Relaxed structures from a DFT study of In on Al's site near the interface of amorphous Al2O3 on amorphous InGa3Zn2O8

They can include metastable forms and reference structures, such as a clean host or a free molecule. Learned potentials proposed many of the starting structures, and made any amorphous part.

A periodic cell (Al103Ga60In21O316Zn40), relaxed in HSE06:
540
Lattice="11 11 0 -11 11 0 0 0 25.3497" pbc="T T T"
Ga -2.679 3.934 0.241
O -3.115 9.362 0.218
O 7.862 9.365 0.221
Ga -2.607 14.963 0.231
O 0.285 9.932 0.289
O 0.281 20.949 0.263
In 2.522 14.927 0.415
In 2.59 3.869 0.462
O -5.366 7.214 0.692
O 5.643 7.187 0.726
Zn -3.472 11.299 0.699
Zn 7.497 11.287 0.654
Zn -7.388 11.675 0.678
Zn 3.568 11.716 0.677
Ga -1.398 9.099 0.937
Ga 5.531 16.273 0.927
Ga -1.413 20.11 0.922
Ga 3.454 7.314 0.994
Ga -5.414 16.244 0.974
Ga 3.435 18.376 0.976
O -1.945 5.477 1.073
O 3.682 16.505 1.1
O 3.742 5.451 1.212
O 1.562 7.822 1.242
O -5.181 14.183 1.21
O 5.787 14.193 1.181
O -2.037 16.515 1.153
In -0.015 17.218 1.226
O 1.513 18.75 1.164
In 0.089 6.256 1.422
O -2.046 2.853 1.591
O -2.013 13.88 1.608
Zn -0.09 2.906 1.684
O -7.719 10.117 1.742
O 0.346 12.012 1.75
O -7.978 13.278 1.718
O 2.962 13.335 1.678
Zn -0.065 13.899 1.665
O 0.347 1.016 1.757
O 3.298 10.176 1.766
Zn -9.574 9.737 1.884
Zn 1.453 9.763 1.908
O 8.983 10.553 2.139
O -2.016 10.548 2.15
O -4.714 11.351 2.204
O 6.286 11.361 2.185
O 0.762 15.504 2.327
O -1.113 18.82 2.322
O 0.705 4.466 2.438
O -1.128 7.816 2.362
Ga -4.95 13.095 2.63
Ga 6.056 13.107 2.601
Zn -2.679 6.393 2.719
O -7.054 7.825 2.747
O 3.964 7.843 2.75
O -5.004 5.522 2.761
O -4.961 16.521 2.811
Zn -2.679 17.423 2.786
O -3.732 7.99 3.094
O 7.271 8.016 3.125
Ga -0.714 11.403 3.143
Ga 10.28 11.398 3.142
Zn -2.284 3.636 3.306
Ga -5.372 7.296 3.318
Ga 5.637 7.301 3.322
Zn -2.32 14.677 3.295
Ga -7.143 9.873 3.453
Ga 3.869 9.906 3.465
In -3.702 9.999 3.474
In 7.296 10.026 3.467
Ga -8.153 13.019 3.499
Ga 2.831 13.034 3.46
O 0.373 9.869 3.615
O 0.376 20.861 3.598
O 0.942 6.744 3.846
O 4.661 13.554 3.846
O 7.276 13.441 3.946
O -6.332 13.557 3.88
Zn -6.218 15.597 3.906
Zn 4.786 15.588 3.895
O 0.953 17.747 3.882
Ga -0.285 8.116 3.993
O -3.714 13.445 3.954
Ga -0.285 19.099 3.959
Ga 1.279 4.822 4.133
Ga 1.265 15.836 4.07
O -8.115 11.349 4.153
O 2.882 11.381 4.162
O -1.005 1.87 4.277
O -2.309 5.238 4.28
Zn 2.81 7.156 4.257
O -0.999 12.845 4.298
O -2.291 16.244 4.323
Zn 2.81 18.141 4.284
O -5.571 9.74 4.382
O 5.434 9.775 4.399
O 1.789 2.955 4.63
O 1.759 13.973 4.572
O 3.11 5.238 4.671
O 3.11 16.219 4.651
O -8.036 8.913 5.015
O 2.961 8.926 5.007
O -2.378 10.67 4.964
O 8.639 10.688 4.951
O -5.851 7.211 5.143
O 5.148 7.227 5.147
Zn -9.392 10.332 5.125
Zn 1.613 10.356 5.132
Ga -2.693 12.515 5.227
Ga 8.302 12.521 5.226
Ga -5.507 13.47 5.58
Ga 5.482 13.459 5.552
O -5.093 15.275 5.631
O 5.907 15.267 5.61
O -0.965 19.033 5.633
O -0.953 8.026 5.663
O 0.525 15.713 5.812
Zn -0.299 2.917 5.889
O 0.534 4.708 5.858
Zn -0.311 13.933 5.876
Ga -6.381 8.84 5.962
Ga 4.615 8.851 5.961
O -4.355 12.16 6.133
O 6.641 12.164 6.125
In -3.195 4.986 6.19
In -3.196 15.989 6.219
Zn 4.799 5.878 6.42
Zn 4.8 16.86 6.416
O -2.246 2.86 6.507
O -2.249 13.856 6.513
In 2.436 14.868 6.51
In 2.447 3.855 6.559
Zn -0.252 6.342 6.631
Zn -0.256 17.345 6.586
In -1.884 9.579 6.723
In 9.117 9.581 6.71
O 0.59 10.301 6.714
O 4.049 13.453 6.728
O 0.584 21.299 6.706
O -6.938 13.449 6.758
O -6.457 10.431 6.983
O 4.537 10.44 6.985
O -3.903 9.173 7.24
O 7.099 9.184 7.237
Ga -4.694 10.814 7.388
Ga 6.304 10.821 7.384
O 0.957 2.473 7.468
O -1.827 5.718 7.468
O 1.332 7.071 7.498
O 0.954 13.491 7.454
O -1.81 16.725 7.477
O 1.322 18.068 7.485
O 3.631 5.096 7.748
O -4.696 6.004 7.657
O 3.614 16.091 7.73
O -4.694 17.021 7.661
O -6.777 8.038 7.774
O 4.223 8.046 7.773
Ga 0.861 8.762 7.799
Zn -9.502 11.6 7.783
Zn 1.487 11.618 7.779
Ga 0.854 19.757 7.792
O -2.136 11.26 8.106
O 8.867 11.266 8.099
Ga 4.436 12.924 8.438
O -0.884 8.842 8.482
Ga -6.551 12.918 8.466
In -2.959 13.217 8.498
In 8.04 13.218 8.499
O -0.889 19.848 8.479
Zn 2.877 6.707 8.723
Ga -7.134 9.774 8.658
Ga 3.863 9.781 8.657
O -4.873 12.16 8.711
O 6.119 12.171 8.701
Zn 2.866 17.694 8.706
In -4.825 7.818 8.778
In 6.176 7.83 8.78
O -8.956 9.519 8.916
O 2.048 9.513 8.933
O -7.844 11.727 8.884
O 3.146 11.736 8.874
Ga -5.558 15.838 8.947
Ga 5.447 15.83 8.951
O -3.881 3.989 9.081
O -3.883 14.994 9.058
Ga 0.369 2.738 9.239
Zn -2.23 5.131 9.244
Ga 0.368 13.75 9.226
Zn -2.223 16.132 9.246
O -1.35 3.22 9.546
O -1.351 14.223 9.547
O -5.519 9.697 9.625
O 5.478 9.706 9.623
O 4.477 14.3 9.645
O 0.261 0.873 9.717
O 0.263 11.88 9.705
O -6.514 14.301 9.662
Ga -1.404 10.957 9.813
Ga 9.592 10.951 9.808
O 1.603 3.956 9.861
Ga -1.505 7.913 9.93
O 1.599 14.959 9.864
Ga -1.505 18.914 9.928
O -6.144 6.294 9.968
O 4.852 6.303 9.97
O -3.222 7.309 9.974
O -3.224 18.317 9.976
O -0.938 6.237 10.37
Zn -9.059 11.042 10.368
Zn 1.943 11.049 10.368
O -0.943 17.241 10.383
Zn -4.704 11.239 10.573
Zn 6.287 11.25 10.569
O -2.783 12.024 10.58
O 8.214 12.022 10.574
O 2.103 17.907 10.644
O 2.104 6.907 10.654
Ga 3.08 3.349 10.84
Ga 3.079 14.346 10.834
O -1.219 9.482 10.995
O -1.215 20.48 10.997
In 0.721 5.399 11.207
In 0.721 16.402 11.21
O -8.009 9.79 11.345
O 2.985 9.797 11.355
O -8.552 12.745 11.515
O 2.444 12.747 11.518
In -1.845 2.603 11.691
In -1.843 13.608 11.692
Zn -3.163 17.316 11.749
Zn -3.163 6.311 11.75
Ga 4.433 6.367 11.773
Ga 4.436 17.358 11.769
Ga 2.199 8.28 11.914
Ga 2.2 19.275 11.907
O 3.572 15.655 12.048
O -0.018 3.545 12.069
O -2.811 4.451 12.149
O 3.566 4.663 12.051
O -5.672 12.014 12.078
O 5.321 12.016 12.08
O -0.023 14.555 12.075
O -2.817 15.453 12.146
O -4.926 6.907 12.418
O 6.074 6.911 12.417
Zn -7.314 11.142 12.54
Zn 3.685 11.138 12.555
O -0.703 1.064 12.822
Ga 1.076 1.531 12.796
Ga -1.149 9.106 12.848
O -0.701 12.067 12.819
Ga 1.077 12.534 12.803
Ga -1.144 20.102 12.852
O 3.5 7.469 12.992
O -2.503 7.847 12.966
O 0.621 8.327 12.996
O 3.497 18.458 12.986
O -2.501 18.845 12.971
O 0.63 19.326 12.998
O 0.647 5.647 13.303
O 0.667 16.649 13.308
Ga -4.801 12.85 13.424
Ga 6.195 12.85 13.424
Ga -4.26 8.239 13.547
Ga 6.74 8.239 13.55
O -9.023 11.053 13.512
O 1.972 11.057 13.524
O -2.96 13.101 13.624
O 8.036 13.096 13.621
O -4.998 14.656 13.7
O 6.001 14.658 13.698
Al -3.169 4.081 13.838
Al 0.146 4.058 13.838
Zn 4.133 4.135 13.78
O -4.431 10.031 13.796
O 6.567 10.03 13.798
Al -3.172 15.09 13.838
Al 0.145 15.065 13.841
Zn 4.125 15.126 13.782
O 1.373 2.793 14.038
O 1.367 13.798 14.045
Al 0.705 7.066 14.28
Al 0.722 18.067 14.286
O -1.287 10.027 14.434
O 9.718 10.023 14.438
O -1.464 4.01 14.596
Ga -1.549 11.948 14.578
Ga 9.451 11.941 14.581
O -1.465 15.031 14.598
O -3.487 5.594 14.81
Al -7.242 7.497 14.825
Al 3.753 7.507 14.838
O -3.496 16.605 14.802
O 4.214 5.708 15.021
O 4.215 16.702 15.023
O -5.213 7.606 15.1
O 5.79 7.612 15.104
O -7.597 9.299 15.094
O 3.401 9.315 15.095
Al -8.96 10.471 15.146
O -5.467 12.355 15.132
O 5.526 12.353 15.13
Al 2.03 10.474 15.159
O 2.1 6.815 15.263
O -0.662 7.284 15.337
Al -4.505 10.838 15.331
Al 6.491 10.837 15.332
O 2.111 17.814 15.282
O -0.651 18.287 15.331
O 3.32 3.434 15.516
O 3.318 14.432 15.518
Al -5.111 5.784 15.625
Al -5.113 16.793 15.634
Al -2.211 17.494 15.73
Al 1.514 2.511 15.81
Al 2.543 5.137 15.839
Al -2.221 6.498 15.752
Al 1.497 13.518 15.821
O -0.426 1.903 15.881
O 0.839 4.296 15.869
Al -1.031 9.001 15.932
O -2.914 11.376 15.917
O 8.083 11.375 15.916
O -0.439 12.916 15.874
O 0.846 15.301 15.885
Al 2.55 16.132 15.862
Al -1.022 19.999 15.939
O 0.696 9.653 16.039
O -8.66 11.954 16.04
O 0.709 20.656 16.032
O -2.708 8.224 16.099
O 2.315 11.96 16.052
O -2.699 19.217 16.095
Al -6.174 13.701 16.174
Al 4.817 13.693 16.175
Al -1.127 3.566 16.374
Al -1.142 14.574 16.381
O -5.226 9.797 16.528
O 5.771 9.797 16.534
O -5.145 15.131 16.492
O 5.852 15.12 16.485
Al -4.378 8.21 16.746
Al 6.633 8.213 16.742
Al -6.892 9.352 16.738
Al 4.103 9.36 16.743
O -2.827 2.876 16.95
O -1.934 5.183 16.943
O -1.953 16.191 16.932
O -6.894 7.64 17.014
O 4.078 7.643 16.98
O -2.84 13.88 16.958
O -4.248 6.366 17.167
O -4.26 17.375 17.183
Al -3.621 4.416 17.347
Al -3.619 15.43 17.363
Al -2.953 12.218 17.479
Al 8.046 12.216 17.479
O 2.621 5.323 17.575
O -8.044 10.197 17.639
O 2.929 10.191 17.632
O 2.65 16.303 17.606
O 1.633 2.57 17.743
O -6.602 12.946 17.669
O 4.377 12.938 17.665
Al 1.183 9.621 17.774
O 1.622 13.579 17.768
Al 1.202 20.628 17.762
Al -8.227 12.026 17.905
Al 2.744 12.026 17.911
Al 2.926 6.98 18.129
O -0.728 9.132 18.124
Al 2.931 17.976 18.141
O -0.725 20.136 18.112
O -0.576 3.489 18.197
O 1.455 7.945 18.233
O -0.589 14.49 18.196
O 1.478 18.965 18.223
Al 1.303 4.331 18.341
O -4.373 11.615 18.338
O 6.622 11.625 18.335
Al 1.268 15.347 18.336
Al 0.026 1.809 18.501
O -4.09 8.519 18.477
O 6.934 8.533 18.468
O -1.548 11.841 18.483
O 9.462 11.836 18.469
Al 0.013 12.822 18.534
O -10.008 11.219 18.563
O 0.973 11.223 18.574
O 0.21 16.748 18.594
O 0.239 5.707 18.771
Al -1.466 5.062 18.94
Al -3.682 6.815 18.929
Al -3.658 17.836 18.937
O -1.928 6.861 19.027
Al -0.18 7.453 18.976
Al -1.445 16.076 18.952
Al -0.164 18.455 18.95
O -3.437 4.763 19.069
O -3.392 15.785 19.084
O -1.914 17.878 19.077
Al 5.203 12.548 19.209
Al -5.769 12.555 19.217
Al -1.438 10.279 19.348
Al 9.546 10.277 19.345
Al 6.449 10.045 19.385
Al -4.53 10.055 19.398
O 4.779 9.335 19.594
O -6.195 9.365 19.643
O 3.59 6.788 19.727
O -7.513 11.941 19.669
O 3.436 11.936 19.662
O 3.539 17.807 19.768
O 2.145 4.183 19.972
O -4.972 6.42 20.085
O 6.066 6.437 20.099
O -4.937 13.913 20.136
O 1.96 15.263 20.067
O 0.601 1.911 20.208
O -2.934 10.084 20.215
O 8.045 10.127 20.213
O 0.568 12.915 20.242
O 6.017 13.862 20.176
Al -9.916 11.164 20.459
Al 1.096 11.169 20.466
Al -4.75 15.702 20.533
Al 6.168 15.666 20.512
Al -6.006 7.835 20.618
Al 4.995 7.834 20.603
O 2.185 9.735 20.585
O -8.81 9.754 20.587
O 5.714 11.408 20.582
O -5.19 11.467 20.629
O -1.297 4.781 20.702
O 0.199 7.554 20.703
Al -7.132 10.473 20.676
Al 3.873 10.467 20.654
O -1.13 15.725 20.679
O 0.27 18.527 20.668
Al 3.072 5.491 20.774
O -0.462 10.36 20.775
Al 3.008 16.514 20.816
O -0.47 21.366 20.772
Al 1.52 3.017 21.153
Al 1.388 14.049 21.243
O 4.487 4.615 21.409
Al 0.117 5.826 21.436
O 4.426 15.609 21.387
Al 1.802 8.158 21.529
O 6.344 8.618 21.537
Al 6.607 12.669 21.538
Al -4.323 12.82 21.479
Al 0.12 16.861 21.525
Al 1.806 19.175 21.529
O -4.641 8.59 21.562
O 1.891 6.277 21.809
O -7.318 8.213 21.871
O 3.686 8.187 21.868
Al -3.282 9.565 21.878
Al 7.672 9.631 21.883
O 8.305 13.258 21.86
O 1.875 17.276 21.922
Al -2.22 4.02 21.98
O -3.79 4.854 22.018
O -2.647 13.351 21.979
O -3.715 15.878 22.04
O 0.572 4.07 22.117
Al -2.031 15.217 22.147
O -9.888 11.438 22.255
O 1.105 11.416 22.261
O -8.182 13.458 22.256
O 2.763 13.464 22.255
O 0.489 14.996 22.391
O -6.993 10.934 22.483
O 3.979 10.927 22.477
Al -0.265 10.192 22.586
Al -0.291 21.244 22.592
O -1.791 9.06 22.712
Al -6.744 14.402 22.676
Al 4.211 14.397 22.659
O -1.831 20.139 22.734
O -3.788 11.097 22.834
O 7.068 11.133 22.769
O -1.124 17.088 22.761
O -0.903 6.065 22.917
O -5.268 13.444 22.853
O 5.694 13.463 22.855
Al -8.418 11.841 23.037
Al 2.566 11.836 23.037
O 0.893 19.873 23.028
O 0.918 8.84 23.057
Al -4.337 5.79 23.427
O -5.9 6.429 23.422
O 5.101 6.393 23.445
Al -4.326 16.776 23.446
Al -6.7 7.944 23.47
Al 4.289 7.9 23.471
Al -5.519 10.828 23.505
Al 5.429 10.789 23.519
Al -2.467 12.35 23.458
Al 8.688 12.685 23.535
Al -1.666 18.532 23.531
Al -1.603 7.51 23.584
O -1.852 3.574 23.792
O -0.959 11.485 23.865
O 10.073 11.61 23.89
O -1.672 14.813 23.945
In 0.078 4.398 24.017
O -3.297 7.121 23.993
O -3.331 18.135 24.015
O 5.459 9.13 24.129
O -5.507 9.161 24.109
Al 0.092 14.988 24.067
O -6.853 14.487 24.434
O 4.1 14.497 24.421
O 2.976 8.006 24.644
O -8.029 8.073 24.625
O -8.833 11.613 24.695
O 2.145 11.582 24.69
O -4.292 4.642 24.838
Al 1.152 8.409 24.812
Al -5.204 13.589 24.78
Al 5.733 13.566 24.764
O -4.277 15.6 24.842
Al 1.128 19.443 24.771
O 5.147 11.846 24.903
O -5.804 11.859 24.907
O -3.397 12.898 24.865
O 7.542 12.909 24.872
O -0.629 7.739 25.045
Al -4.321 8.2 25.025
Al 6.656 8.191 25.049
O 0.973 16.174 25.004
O -0.656 18.75 24.98
O 0.551 13.615 25.074
Al 0.471 0.838 25.241
O 0.649 2.718 25.171
O 1.28 5.431 25.226
Al 0.438 11.772 25.222
